Simulation summary

Al6 Co1 Rh3 Ru2 (I4/mmm, no. 139) | HSEsol (remark: doubtful) | D(E) averaged from about 0.4 eV below to about 0.4 eV above EF 0.193 states/eV per atom
Cu1 Mo1 Rh2 (I4/mmm, no. 139), neutral Cu-on-Rh antisite, supercell of 32 atoms | DFT (PBEsol) | D(E) averaged from about 0.4 eV below to about 0.4 eV above EF 0.637 states/eV per atom
Nb5 Ta5 W2 (C2/m, no. 12) | r2SCAN+SOC | D(E) averaged from about 0.4 eV below to about 0.4 eV above EF 1.112 states/eV per atom
C2 In1 P1 Ti4 (P-6m2, no. 187), Mg substitutional on Ti (site 2 of 2), site fraction 1/16 | DFT (PBEsol) | D(E) averaged from about 0.4 eV below to about 0.4 eV above EF 0.508 states/eV per atom
Ba2Mg3Al (R-3m) | DFT-LDA | D(E) averaged from about 0.4 eV below to about 0.4 eV above EF 0.809 states/eV per atom
CaCuSn (P4/nmm) | DFT-LDA | D(E) averaged from about 0.4 eV below to about 0.4 eV above EF 0.486 states/eV per atom
Cu2 Hf1 P2 (P-3m1, no. 164), Sc substitutional on Hf, site fraction 1/6 | DFT (r2SCAN) | D(E) averaged from about 0.4 eV below to about 0.4 eV above EF 0.126 states/eV per atom
Cu1 Si1 Y1 (Pmmm, no. 47), Sb substitutional on Si, site fraction 1/8 | r2SCAN+D3(BJ) | D(E) averaged from about 0.4 eV below to about 0.4 eV above EF 0.438 states/eV per atom
Mo1 Se8 V3 (Pm, no. 6), neutral B in an interstitial position, supercell of 24 atoms | SOGGA | D(E) averaged from about 0.4 eV below to about 0.4 eV above EF 0.517 states/eV per atom | electron spin polarization in an energy window around EF -0.85 % | M_tot per cell 0.112 μB | largest atomic spin magnetic moment 0.037 μB
N1 Nb8 (P42/mnm, no. 136), Ti substitutional on Nb (14-fold site), site fraction 1/32 | hybrid DFT (HSE06) | D(E) averaged from about 0.4 eV below to about 0.4 eV above EF 0.723 states/eV per atom
C7 Hf5 Ta2 (P-1, no. 2) | rev-vdW-DF2 | D(E) averaged from about 0.4 eV below to about 0.4 eV above EF 0.203 states/eV per atom
Cu2 Nb3 (I4/mmm, no. 139), vanadium substitutional on Nb (next to 2 Cu and 12 Nb), site fraction 1/15 | rMS-RPBEl | D(E) averaged from about 0.4 eV below to about 0.4 eV above EF 0.625 states/eV per atom
Ag1 Al3 Ti1 (R3m, no. 160) | MS-B86bl | D(E) averaged from about 0.4 eV below to about 0.4 eV above EF 0.543 states/eV per atom
Sb3 Si1 Ti2 (P-4m2, no. 115), Bi substitutional on Sb (9-fold site), site fraction 1/12 | DFT (r2SCAN) | D(E) averaged from about 0.4 eV below to about 0.4 eV above EF 0.383 states/eV per atom
NbNi2Sn (Fm-3m), Ga substituting for Sn, 1 in 8 | DFT-LDA (remark: doubtful) | D(E) averaged from about 0.4 eV below to about 0.4 eV above EF 0.628 states/eV per atom
Zr2MoCu (Fm-3m), neutral Mo vacancy, 32-atom cell | DFT (PBEsol) | D(E) averaged from about 0.4 eV below to about 0.4 eV above EF 0.770 states/eV per atom
Be2 Nb3 (P4/mbm, no. 127), Mn substitutional on Nb (12-fold site), site fraction 1/18 | HSE12 | D(E) averaged from about 0.4 eV below to about 0.4 eV above EF 0.580 states/eV per atom
ZrTa2 (P63/mmc), Hf substituting for Ta (6-fold site), 1 in 24 | hybrid DFT (HSE06) | D(E) averaged from about 0.4 eV below to about 0.4 eV above EF 1.312 states/eV per atom
Al1 Te2 Zr6 (P31m, no. 157) | DFT (PBEsol) | D(E) averaged from about 0.4 eV below to about 0.4 eV above EF 0.760 states/eV per atom
Mo2 Ru1 V3 (P4/mmm, no. 123) | HISS | D(E) averaged from about 0.4 eV below to about 0.4 eV above EF 0.411 states/eV per atom
Ba1 Bi3 (Pm-3m, no. 221), Si substitutional on Bi, site fraction 1/24 | hybrid DFT (HSE06) (remark: doubtful) | D(E) averaged from about 0.4 eV below to about 0.4 eV above EF 0.482 states/eV per atom
Cu2 Pd1 Se4 (Imma, no. 74), neutral vacancy on the Pd sublattice, supercell of 28 atoms | hybrid DFT (HSE06) | D(E) averaged from about 0.4 eV below to about 0.4 eV above EF 0.330 states/eV per atom
As3 W2 (C2/m, no. 12), Zn substitutional on W (8-fold site), site fraction 1/12 | DFT (r2SCAN) | D(E) averaged from about 0.4 eV below to about 0.4 eV above EF 0.380 states/eV per atom
FePd3 (P63/mmc) | rMS-RPBEl | D(E) averaged from about 0.4 eV below to about 0.4 eV above EF 0.750 states/eV per atom | electron spin polarization in an energy window around EF -36.72 % | largest atomic spin magnetic moment 3.419 μB [observed: FePd3 (Cu3Au type, Pm-3m): ordered moment 2.86 μB (for Fe)]